First-principles data

* InGaAl2N4 (space group Cm), (010) surface, 4.8 Å film: PBE0@PBE electron affinity χ 3.54 eV
* Mg<sub>2</sub>H<sub>2</sub>O<sub>3</sub> (space group P-3m1), isolated sheet, 2 layers: PBE0@PBE electron affinity χ 0.53 eV
* chalcopyrite MgSiN<sub>2</sub> (space group I-42d), (110) facet, 4.9 Å film: HSE06@PBE electron affinity χ 2.66 eV
* MnS<sub>2</sub> (space group P-1), isolated sheet, 1 layer: LDA+U electron affinity χ 5.41 eV
* SnSSe (space group Cm), isolated sheet, 1 layer: LAK (remark: doubtful) electron affinity χ 4.97 eV
* baddeleyite-type TiO2 (space group P21/c), (001) surface, 5.0 Å film: GGA-PBE electron affinity χ 4.65 eV; vs expt.: TiO2 (rutile, P42/mnm): electron affinity 4 eV (single crystal, derived from Au barrier height, assuming effective mass 9 m0, Au Schottky barrier)
* Sn<sub>3</sub>GeSe<sub>4</sub> (space group Cm), isolated sheet, 1 layer: r2SCAN+rVV10 (remark: doubtful) electron affinity χ 3.72 eV
* Ga<sub>2</sub>NAs (space group P3m1), (11-20) facet, 5.4 Å film: PW91 electron affinity χ 4.40 eV
* Ta3N5 (space group Cmcm), (001) surface, 20.7 Å film: GGA-PBE electron affinity χ 3.57 eV
* Hf<sub>2</sub>S<sub>3</sub>Se, isolated sheet: GGA-PBEsol electron affinity χ 5.20 eV
* AlInSb<sub>2</sub> (space group R3m), (11-20) facet, 4.5 Å film: PBE0@PBE electron affinity χ 3.22 eV
* wolframite-type WZnO<sub>4</sub>, (001) facet, 5.0 Å film: PW91 electron affinity χ 3.87 eV
* SnHfS<sub>4</sub>, isolated sheet: SCAN electron affinity χ 6.24 eV
* GaInSeTe (space group R3m), isolated sheet, 2 layers: PBE+D3(BJ) (remark: doubtful) electron affinity χ 4.89 eV
* NbTaSc<sub>2</sub>O<sub>8</sub> (space group Immm), (001) facet, 10.3 Å film: GGA-PBEsol electron affinity χ 5.02 eV
* ReSSe (space group P-1), isolated sheet, 1 layer: HSE06@PBE electron affinity χ 3.70 eV